Computed values

Q: What does r2SCAN molecular dynamics give for one impact of a neutral 50 eV Kr atom on clean Si(100)-p(2×2) with buckled dimers (incidence: normal, impact parameters: 1.79 Å (first-layer Si) and 0.84 Å (Si, 1.4 Å deep), slab temperature: 0 K, depth origin: topmost host atom, positive downward) (remark: one trajectory, not a mean)?
A: The potential energy change at 38.1 fs is 12.73 eV, the potential energy change at 39.6 fs is 12.96 eV, the potential energy change at 116.7 fs is 31.86 eV, the potential energy change at 314.7 fs is 29.52 eV, the potential energy change at 524.7 fs is 25.49 eV and the potential energy change at 704.7 fs is 18.68 eV.

Task: estimate the transition-state theory on HSE06-D3(BJ)//r2SCAN+rVV10 result for the reaction H* + H* → H2(g) (recombinative desorption) at two bonded surface atoms (Al-H and As-H) on otherwise clean (110)-oriented GaAs surface (surface supercell of 1.35 nm²) (remark: r2SCAN+rVV10 missed its lab check on barriers; a higher saddle may lie on the way).
Answer: log₁₀ of the first-order rate constant for barrier crossing at 400 °C, in s⁻¹ 3.7, log₁₀ of the first-order rate constant for barrier crossing at 550 °C, in s⁻¹ 5.4 and log₁₀ of the first-order rate constant for barrier crossing at 700 °C, in s⁻¹ 6.6

Task: estimate the DD-RSH-CAM result for Pt at an interstitial site (Pt_{i}) in hexagonal cadmium sulfide (remark: a lower state may be missing; a charge may not be stable; this method missed its lab check on levels).
Answer: emission FWHM at room temperature for electron capture in charge state +1 0.37 eV

Task: estimate the LAK on r2SCAN geometries result for an O atom (bonded to 3 Ga; 3.82 Å from the defect) at an O vacancy (charge +2; the missing O was bonded to 1 In, 1 Ga and 1 Zn; nearest metals Zn at 2.3 Å, In at 2.4 Å, Ga at 2.6 Å, In at 3.0 Å and In at 3.2 Å) in In-Ga-Zn oxide (amorphous, 2:3:1 metal atomic ratio) (remark: such values missed their lab check; a learned potential made the glass; includes a lasting rearrangement of the glass).
Answer: oxygen-17 quadrupolar coupling C_Q 4.65 MHz